Simulation summary

Calculations on Tc₃Li₆N₆HF₂ [P6₃/mcm] with DFT (r2SCAN) yield a r2SCAN full-QHA average linear CTE at 300 K of 13.2 10⁻⁶/K, a fraction of the positive contribution to thermal expansion canceled by modes with negative Grüneisen parameters at 300 K (r2SCAN) of 0.00 %, a r²SCAN coefficient of thermal expansion along the direction of lowest expansion at 300 K of 8.4 10⁻⁶/K and a largest principal thermal expansion coefficient at 300 K calculated with r2SCAN of 20.8 10⁻⁶/K.

Calculations on Co₂MnO₆H [Pmn2₁] with DFT (r2SCAN) yield a r2SCAN full-QHA average linear CTE at 300 K of 6.9 10⁻⁶/K and a fraction of the positive contribution to thermal expansion canceled by modes with negative Grüneisen parameters at 300 K (r2SCAN) of 0.00 %.

With DFT (r2SCAN), we obtain for Ga₂Th₃S₂ [R3̄m] a r2SCAN full-QHA average linear CTE at 300 K of 10.3 10⁻⁶/K and a fraction of the positive contribution to thermal expansion canceled by modes with negative Grüneisen parameters at 300 K (r2SCAN) of 0.00 %.

Calculations on Al₆Be₂O₁₁ [P1̄] with DFT (r2SCAN) yield a r2SCAN full-QHA average linear CTE at 300 K of 6.4 10⁻⁶/K and a fraction of the positive contribution to thermal expansion canceled by modes with negative Grüneisen parameters at 300 K (r2SCAN) of 0.00 %.

With DFT (r2SCAN), we obtain for TiGeO₄ [Cmmm] a r2SCAN full-QHA average linear CTE at 300 K of 6.6 10⁻⁶/K and a fraction of the positive contribution to thermal expansion canceled by modes with negative Grüneisen parameters at 300 K (r2SCAN) of 2 %.